Computed values

When monoclinic Pd7Er3P4 (space group C2/m) is calculated with r2SCAN meta-GGA, the volume is 16.3 Å³/atom.

When hexagonal Li3VO4 (lithium orthovanadate) (space group P63mc) is calculated with r2SCAN meta-GGA, the density is 2.70 g/cm³ and the cohesive energy is 5.15 eV/atom.